reaction of adsorbed TiBr2 with adsorbed H to form adsorbed TiBr and adsorbed HBr on the Al-terminated (110) facet of Al3Ti; RPBE//rev-vdW-DF2 (remark: this method puts whole depositions too far uphill; the program warned about an electronic state); reaction energy at infinite separation of the adsorbed species 1.58 eV
SiO2 glass with six Si atoms per OH group (represented by Si36O75H6), reaction Si-OH + HCl → Si-Cl + H2O of one molecule with one Si-OH bond, lowest found in a search over such bonds; r2SCAN on r2SCAN+rVV10 geometries (remark: the same calculation in r2SCAN+rVV10 missed its lab check on reaction energies; the glass is a bond-switching model); ΔE_rxn (vs. free molecule + empty glass, by-product removed to the gas phase, negative = favourable) 0.21 eV
otherwise hydrogen-terminated silicon (001)-(2×1) with one germanium atom in the nearest equivalent top site not bonded to the reaction site, reaction Cl* + H* → HCl(g) (recombinative desorption) at the two atoms of one dimer (Si-Cl and Si-H), 2.36 nm² cell; HSE06-D3(BJ)//r2SCAN+rVV10 (remark: not checked against measurements); overall reaction energy, products separated 3.02 eV
a-Si3N4 surface bearing 4.3 NH2 groups and 4.3 NH groups per nm², reaction BuCCH → C6H9* + H* (by C-H scission, opening one of the surface's Si-N bonds; BuCCH = 1-hexyne), 1.16 nm² cell; HSE06-D3(BJ)//r2SCAN+rVV10 (remark: not checked against measurements; its edge-sharing tetrahedra may be unusually reactive; one patch of a glass that a learned potential made; the slab has a lower form); ΔE_rxn (separated reactants → adsorbed products) -0.58 eV
cleavage of CH2CH* into CH2* and CH* on δ-Ni2Si(100) terminated by Ni (axis convention b < a < c); rev-vdW-DF2 (remark: not checked against measurements); reaction energy at infinite separation of the adsorbed species 0.80 eV
reaction SiN(C(CH3)(NCH3))(CH3)* → Me-amd* + Si* on Co/Si-terminated CoSi(100), Me-amd: N,N'-dimethylacetamidinate; r2SCAN+rVV10//rev-vdW-DF2 (remark: not checked against measurements; the slab's lower magnetic state isn't used); reaction energy at infinite separation of the adsorbed species -0.56 eV
reaction Ru(cyclo[C(CH2CH2)CHCHCHCH])(dmpd)* → Ru(dmpd)* + cyclo[C(CH2CH2)CHCHCHCH]* on Ru(10-11), dmpd: 2,4-dimethylpentadienyl; r2SCAN+rVV10//rev-vdW-DF2 (remark: this method puts whole depositions too far uphill); reaction energy at infinite separation of the adsorbed species -0.28 eV
O* + HCl* → Cl* + OH* on Rh(111); optB88-vdW//rev-vdW-DF2 (remark: not checked against measurements); reaction energy at infinite separation of the adsorbed species -1.18 eV
Al(C2H5)Cl2* → Al(C2H5)Cl* + Cl* on Al/Ir-terminated IrAl(110); optB88-vdW//rev-vdW-DF2 (remark: this method puts whole depositions too far uphill); reaction energy at infinite separation of the adsorbed species 0.11 eV
CHNH* ⟶ CH* + NH* dissociation on the mixed Ru/Si-terminated (110) facet of RuSi (CsCl type); RPBE//rev-vdW-DF2 (remark: not checked against measurements); reaction energy at infinite separation of the adsorbed species 0.25 eV
decomposition of adsorbed Al(CH3CH(CH2)CH3)(acac) to adsorbed Al(acac) and CH3CH(CH2)CH3 fragments on RhAl(110) with Al/Rh termination, acac: acetylacetonate; rev-vdW-DF2 (remark: this method puts whole depositions too far uphill); reaction energy at infinite separation of the adsorbed species 0.28 eV
SiBr3CH3(ads) → SiBr2CH3(ads) + Br(ads) on Si-terminated TaSi2(10-12); RPBE//rev-vdW-DF2 (remark: not checked against measurements); reaction energy at infinite separation of the adsorbed species -0.55 eV
AlH2(CH3)* → AlH(CH3)* + H* on Al/Ni-terminated NiAl(110); RPBE//rev-vdW-DF2 (remark: this method puts whole depositions too far uphill); reaction energy at infinite separation of the adsorbed species -0.24 eV
amorphous SiO2 with 1.4 free OH per nm², etch step (*O)3Si(OH) + HF(g) → (*O)2SiF(OH) + *OH (HF breaking the Si-O back bond), at the Si that starts bonded to O at 1.62, O at 1.64, O at 1.64 and O at 1.66 Å, whose 1.64 Å bond breaks, 1.45 nm² cell; HSE06-D3(BJ)//r2SCAN+rVV10 (remark: not checked against measurements; one patch of a glass that a learned potential made; one site of one small amorphous model; the surface is metastable, as it has a lower form); E_rxn (product minus isolated reactants) 0.04 eV; reaction energy from separated reactants to product at the most favorable site found -2.21 eV
amorphous HfO2 with a surface F density of 6.7 nm⁻², reaction F* + BuSH → SBu* + HF (BuSH = butanethiol), 1.19 nm² cell; r2SCAN+rVV10 (remark: not checked against measurements; one patch of a glass that a learned potential made; other bonds change too; the slab has a lower form); ΔE_rxn (separated reactants → adsorbed products) -0.67 eV; net reaction energy with reactants and products at infinite separation 0.52 eV; energy required to desorb the gaseous product 1.19 eV
amorphous In2O3, reaction In-O + HF → In-F + H-O of one molecule with one In-O bond, mean over 3 typical bonds; r2SCAN on r2SCAN+rVV10 geometries (remark: the same calculation in r2SCAN+rVV10 missed its lab check on reaction energies; a learned potential made the glass; the search is unsure in glasses with a metal; at some sites the attacked bond doesn't fully break); reaction energy ΔE referenced to the isolated molecule and the bare glass, negative if favorable 0.05 eV
amorphous WO3 with 4.1 OH per nm² (a model of tungsten's native oxide), reaction O-H* + Hf(NMe2)4 → O-Hf(NMe2)3* + HNMe2 (Hf(NMe2)4 = tetrakis(dimethylamido)hafnium) at a full inhibitor layer of trimethoxy(propyl)silane (bound by Si(nPr)(OMe)3 + H* → SiC5H13O2* + CH4O; 2.0 per nm²), less one molecule per cell,, 1.46 nm² cell; HSE06-D3(BJ)//r2SCAN+rVV10 (remark: not checked against measurements; one patch of a glass that a learned potential made); ΔE_rxn (separated reactants → adsorbed products) -2.29 eV; net reaction energy with reactants and products at infinite separation -1.74 eV
reaction Al(Me-amd)Cl2* → AlCl2* + Me-amd* on Al-terminated θ-CuAl2(001), Me-amd: N,N'-dimethylacetamidinate; RPBE//rev-vdW-DF2 (remark: this method puts whole depositions too far uphill); reaction energy at infinite separation of the adsorbed species -0.45 eV
amorphous TiO2 with 4.1 OH per nm², reaction O-[C6H11]* + MoCl5 → O-MoCl4* + [C6H11]Cl at a full inhibitor layer of 3-hexyne (bound by hexyne + H* → C6H11*; 2.7 per nm²), less one molecule per cell,, 1.46 nm² cell; r2SCAN+rVV10 (remark: not checked against measurements; one patch of a glass that a learned potential made); ΔE_rxn (separated reactants → adsorbed products) -1.56 eV
the reaction N2* → 2 N* on Ir(111) precovered with 13.6 F per nm², 1.03 nm² cell; rev-vdW-DF2 (remark: not checked against measurements); reaction energy at infinite separation of the adsorbed species 2.65 eV
Al(CH3)I* dissociation to AlI* + CH3* on Al3Ta(110)-Al; r2SCAN+rVV10//rev-vdW-DF2 (remark: this method puts whole depositions too far uphill; the surface itself rearranges); reaction energy at infinite separation of the adsorbed species 0.78 eV
Cu2O(100) with 5.6 bridging OH per nm² (a model of copper's native oxide), reaction Ru(tmm)(CO)3 → Ru(tmm)(CO)2* + CO (Ru(tmm)(CO)3 = tricarbonyl(trimethylenemethane)ruthenium) at a full inhibitor layer of acetylacetone (enol) (bound by Hacac + OH* → C5H7O2* + H2O; 2.8 per nm²), less one molecule per cell,, 1.43 nm² cell; rev-vdW-DF2//r2SCAN+rVV10 (remark: not checked against measurements); ΔE_rxn (separated reactants → adsorbed products) 0.94 eV; net reaction energy with reactants and products at infinite separation 1.03 eV
porous OSG (SiCOH) with CH3/Si = 2/3 (Si27C18O45H54 cell), reaction Si-O + HBr → Si-Br + H-O of one molecule with one Si-O bond, at one 1.64 Å bond picked for a low transition state, with the attacked Si bonded to 3 O and 1 C, and the leaving O to 2 Si at an angle of 133° to the bond; r2SCAN on r2SCAN+rVV10 geometries (remark: the same calculation in r2SCAN+rVV10 missed its lab check on reaction energies; the glass is a bond-switching model); reaction energy ΔE referenced to the isolated molecule and the bare glass, negative if favorable 0.32 eV
loss of one H atom from adsorbed CH3CH(CH)NCHCNC(CH2)CH2 to the Ni(111) surface, leaving CH3CH(C)NCHCNC(CH2)CH2* and H*; RPBE//rev-vdW-DF2 (remark: not checked against measurements); reaction energy at infinite separation of the adsorbed species -0.16 eV